First-principles data

According to r2SCAN+rVV10, BaMnSiSe4 (space group P21/m) has an occupied Se 4p band centre relative to the VBM of -2.67 eV. According to r2SCAN+U, nickel metavanadate (NiV2O6) (space group P-31m, #162) has an effective mass of electrons of 4.50 m_e. At the r2SCAN level, La3YNi2 (space group C2/m) shows an elastic stiffness C46 of -5.0 GPa. According to r2SCAN+rVV10, AuGeSb (space group C2, #5) has a colour parameter L* of 81, an a* coordinate in CIELAB color space of 1, a color parameter b* of -1 and a colour coordinate C* (CIELAB) of 2. According to r2SCAN, Na6Zn(SO4)4·2H2O (space group P-1, #2) has an EFG Vzz (Zn) of -4.71 ×10²¹ V/m², a zinc electric field gradient (EFG) asymmetry parameter of 0.15, a Zn quadrupolar coupling constant CQ (absolute value) of 13.9 MHz and a highest nuclear quadrupole resonance frequency of zinc of 4.15 MHz. At the r2SCAN level, YCoSi (space group P4/nmm) shows an EFG Vzz (Y) of 0.99 ×10²¹ V/m², an yttrium electric field gradient (EFG) asymmetry parameter of 0.19, an EFG Vzz (Co) of 3.20 ×10²¹ V/m², a cobalt electric field gradient (EFG) asymmetry parameter of 0.77, a Co quadrupolar coupling constant CQ (absolute value) of 32.5 MHz and a highest nuclear quadrupole resonance frequency of cobalt of 6.53 MHz. At the r2SCAN+rVV10 level, Sr6Te5Se (space group C2/m, #12) shows an elastic stiffness C46 of 10.8 GPa. According to r2SCAN, Ni2Pt3Ag (space group P-3m1, #164) has a magnetic moment at the Ni site of 1.07 μB. According to HSE06, strontium nitrate (Sr(NO3)2) (space group Fdd2, #43) has a calculated bandgap energy of 5.4 eV. At the r2SCAN level, 119Sn Mössbauer spectroscopy of Zr6Sn2Si (space group P-62m, #189) shows a δ(Sn) relative to CaSnO3 or SnO2 of 1.70 mm/s, a quadrupole splitting (QS) at the Sn site of -0.99 mm/s, an EFG Vzz (Sn) of 11.9 ×10²¹ V/m² and a tin electric field gradient (EFG) asymmetry parameter of 0.00. At the r2SCAN+U level, Rb3NpGe2O8 (space group C2/m, #12) shows a total magnetic moment per atom of 0.1 μB/atom. According to r2SCAN, ZrTi5Ga3 (space group P63/mcm) has a nearest-neighbour bond length d(Ti–Ga) of 2.58 Å, a shortest Ti–Ti distance of 2.79 Å and a shortest Zr–Zr distance of 2.79 Å.